Calculated properties

Compound	Symmetry	Method	EFG V_zz (Al) [×10²¹ V/m²]	η of the EFG at Al	Al NQCC (absolute value) [MHz]	Highest nuclear quadrupole resonance frequency of aluminum [MHz]	EFG V_zz (Ge) [×10²¹ V/m²]	η of the EFG at Ge
Lu2FeAl4Ge2	I4/mmm	r2SCAN	3.92	0.98	13.9	3.69	2.39	0.02